[DFT-r2SCAN] TiAlN2 in I4_1/amd, Cr incorporated on the Ti sublattice (Cr_{Ti}), atomically ordered alloy: Bader charge on Cr = 1.56 e, Cr site moment, m(Cr) = 2.31 μB, trace of the relaxation volume tensor = -1.2 Å3, minimum Cr-N distance = 2.06 Å